First-principles data

Crystal	Symmetry	Case	Functional	Remark	Energy relative to the R3 order with 100% unlike pairs [meV/atom]
Sc2InGaO6	R3	R3 ordering, 75% unlike pairs	PBE0	doubtful: it includes the strain energy of another functional's geometry	-2.598
PbBi2ZrO6	R3	R3 order with 80% unlike pairs	HSE06	doubtful: it includes the strain energy of another functional's geometry	6.022